First-principles data

Q: What does r²SCAN give for In3AsSe3 in Amm2?
A: The hot-electron cooling rate via polar phonon emission is 0.364 eV/ps, the eff. mass of a hot conduction-band electron is 0.126 mₑ, the hot-hole −dE/dt from polar LO-phonon emission is 1.396 eV/ps, the effective mass of hot holes is 1.269 mₑ and the inverse effective dielectric constant (1/ε_∞ − 1/ε_0) for carrier cooling is 0.0487.

Task: estimate the r²SCAN result for Na6Te5 in R-3m.
Answer: mass density 3.56 g cm⁻³, formation energy with respect to competing phases 39 meV/atom and cohesion energy 2.52 eV per atom

Task: estimate the r²SCAN result for L10 VIr in P4/mmm.
Answer: ΔE_f -0.56 eV per atom

Q: What does r²SCAN give for AgAsI6Na2 in R-3?
A: The magnetization M is 0.00 μB per atom.